Calculated properties

## bare MgO(100) surface, surface Mg atom (bonded to 5 O, and to Cl of the adsorbate; level with the adsorbate-free surface's top heavy atom) beside the adsorbed product of the step Si2Cl6 → SiCl3* + SiCl3* (SiCl3 = trichlorosilyl), coverage 0.71 per nm²
HSE06 ΔSCF on r2SCAN+rVV10 geometries results
remark: its lab check passed, but had no case like this; its calibration, in a metal, may not carry over; the product may have lower forms
Mg 2p3/2 binding energy (referenced to the vacuum level of the adsorbate-free surface, calibrated to one measured line): 54.09 eV